Crystal	Space group	Functional	Ba 5d PDOS at EF (states/eV/Ba atom)	Au 5d PDOS at EF (states/eV/Au atom)	Zn 3d PDOS at EF (states/eV/Zn atom)
BaAu2Zn	Pnma	r2SCAN	0.62	0.047	0.006